First-principles data

compound	symmetry	method	field gradient Vzz (Mg) [×10²¹ V/m²]	field gradient's asymmetry (Mg)	quadrupole coupling size (Mg) [MHz]	highest NQR line (Mg) [MHz]	field gradient Vzz (Ni) [×10²¹ V/m²]	field gradient's asymmetry (Ni)
orthorhombic Mg2NiPdAs2	Ibam, no. 72	DFT-r2SCAN	-1.07	0.05	5.14	1.54	-3.33	0.86